DFT results

r2SCAN+rVV10 run on C22H44N2O4 [P-1] finished: nearest neighbours (H–N) = 1.02 Å, nearest neighbours (C–H) = 1.09 Å, nearest neighbours (C–O) = 1.23 Å
r²SCAN run on tetragonal AlCuGa2La [I-4m2, No. 119] finished: nearest neighbours (Cu–Ga) = 2.54 Å, nearest neighbours (Ga–Al) = 2.54 Å, nearest neighbours (Ga–Ga) = 2.54 Å, nearest neighbours (La–Ga) = 3.24 Å
r²SCAN run on tetragonal Ag3Ba2SnZn4 [P-4m2, No. 115] finished: nearest neighbours (Ag–Zn) = 2.66 Å, nearest neighbours (Zn–Sn) = 2.77 Å, nearest neighbours (Ba–Zn) = 3.54 Å
r²SCAN run on orthorhombic Ba2C2F3GdO6 [Pbcn, No. 60] finished: nearest neighbours (C–O) = 1.27 Å, nearest neighbours (Gd–F) = 2.32 Å, nearest neighbours (Ba–F) = 2.58 Å
r²SCAN run on Hf3Zr3CrBi2 [P-62m] finished: nearest neighbours (Hf–Cr) = 2.65 Å, nearest neighbours (Hf–Bi) = 3.05 Å, nearest neighbours (Zr–Cr) = 3.06 Å
r²SCAN run on hexagonal CuPSn [P-6m2, No. 187] finished: nearest neighbours (Cu–P) = 2.27 Å, nearest neighbours (Cu–Sn) = 3.10 Å
r²SCAN run on hexagonal Bi2Ti7 [P-62m, No. 189] finished: nearest neighbours (Ti–Ti) = 2.55 Å, nearest neighbours (Ti–Bi) = 2.88 Å
r²SCAN run on monoclinic Hf2MgN6Ti3 [C2/m, No. 12] finished: nearest neighbours (Ti–N) = 2.06 Å, nearest neighbours (Hf–N) = 2.15 Å, nearest neighbours (Mg–N) = 2.19 Å